We ran GGA-PBEsol on IrSSb (Pca21, No. 29) (remark: without LO-TO splitting) and found that its highest phonon wavenumber at q = 0 (without LO–TO splitting) is 361 cm⁻¹.